When an O atom (bonded to 4 In; 3.87 Å from the defect) at an O vacancy holding one H (charge -1; as H on metal; the missing O was bonded to 3 In and 1 Zn; nearest metals In at 2.0 Å, Zn at 2.4 Å, In at 2.4 Å, In at 2.5 Å and Zn at 2.9 Å) in amorphous In-Ga-Zn oxide (In:Ga:Zn = 2:1:3) is calculated with r²SCAN (remark: not checked against measurements; a learned potential made the glass; metals trap two of the electrons, and in HSE06 such forms are almost never as stable as charge +1; includes a lasting rearrangement of the glass; without the cell's charged background, about 0.2 eV higher per unit of positive charge; with the core hole its sign may differ), the initial-state chemical shift of the O 1s binding energy from its mean in the defect-free film is 0.17 eV and the O 1s BE shift (initial state only, same atom, defective minus pristine) is 0.11 eV.